First-principles data

Task: estimate the MACE-MPA-0 (machine-learned potential) result for Y2TaNbO8 in C2.
Answer: bulk modulus B 141 GPa

Q: What does r2SCAN give for AlInO3 in R3c?
A: The bulk modulus B is 191 GPa.

Q: What does PET-MAD-S 1.6 (machine-learned potential) give for C3MoW2 in R32?
A: The bulk modulus B is 307 GPa.

Q: What does PET-MAD-S 1.6 (machine-learned potential) give for W2SiGe3 in Amm2?
A: The bulk modulus B is 182 GPa.

Q: What does PBE+D3(BJ) give for Mg6SiGe2 in Immm?
A: The bulk modulus B is 61 GPa.

Task: estimate the PBE result for ordered Ta0.75Nb0.25P in C2.
Answer: bulk modulus B 201 GPa

Task: estimate the SevenNet-0 (machine-learned potential) result for AlGa4N4P in Imm2.
Answer: bulk modulus B 115 GPa

Q: What does r2SCAN give for C2NbTi in P4/mmm?
A: The bulk modulus B is 290 GPa.

Task: estimate the EAM (force field) result for Pd3Pt5 in I4/mmm.
Answer: bulk modulus B 278 GPa

Q: What does PET-OMat-S (machine-learned potential) give for InBP2 in R3m?
A: The bulk modulus B is 80 GPa.

Task: estimate the PBEsol result for B3GaP4 in P-43m.
Answer: bulk modulus B 139 GPa

Q: What does MACE-MPA-0 (machine-learned potential) give for HfTi2C3 in P-3m1?
A: The bulk modulus B is 253 GPa.

Q: What does PBEsol give for In2AlGaP2As2 in Fmm2?
A: The bulk modulus B is 69 GPa.

Q: What does PET-OMat-S (machine-learned potential) give for F4FeNi in Cmmm?
A: The bulk modulus B is 100 GPa.

Q: What does PBE give for CdAl7 in P2/m?
A: The bulk modulus B is 69 GPa.

Q: What does EAM (force field) give for CoCuNi in P3m1?
A: The bulk modulus B is 155 GPa.